Computed values

formula; space group; system; theory; remark; result
Si0.5Ge0.5(100) (2×1), H-capped on every dimer atom, with 4.9 nm⁻² of the H exchanged for Cl; -; recoil ejection of GeCl from the surface, kick along the outward normal to the group GeCl as a whole, which has 2 Ge-Si and 1 Ge-Ge bonds to the surface and whose Ge lies 2.10 Å below the highest atom, 1.22 nm² cell at 0 K, one trajectory after a recoil of 7.221 eV; r2SCAN molecular dynamics; -; Ek of GeCl normal to the surface (t = 185.59 fs) 0.48 eV
m-phase Hf0.5Zr0.5O2 (P21/c) containing strontium at 3.12% and tantalum at 6.25% of all cations; -; cell and ions relaxed to zero stress, single Zr15Hf14Ta2SrO64 SQS cell; DFT-LDA; not checked against measurements; energy relative to the polar o-phase (Pca2_1) -38.9 meV per formula unit
Ge(100)-(2×1) with H-Ge-Ge-H surface dimers; -; reaction Ge-H* + WF6 → Ge-F* + WHF5 (ligand's swap with surface hydrogen), 1.28 nm² supercell; HSE06-D3(BJ)//r2SCAN+rVV10 with a ωB97M-V cluster correction; "not checked against measurements; a higher saddle may lie on the way"; "surface reaction barrier from the adsorbed reactant, E_act 1.04 eV; transition state energy with respect to the isolated reactants 0.65 eV; Ea,rev (from adsorbed products) 0.43 eV; overall energy barrier including desorption (largest rise from any state to a later one) 1.55 eV"
gallium monophosphide; F-43m; Si_P at the perfect screw dislocation, Burgers vector 1/2⟨110⟩, line along ⟨110⟩, core structure: glide set, reconstructed with a double period, one defect per 15.4 Å of line; r2SCAN meta-GGA; this method missed its lab check in Si; "defect–dislocation binding energy for q = -1, positive for attraction 0.73 eV; defect–dislocation binding energy for q = 0, positive for attraction 0.84 eV"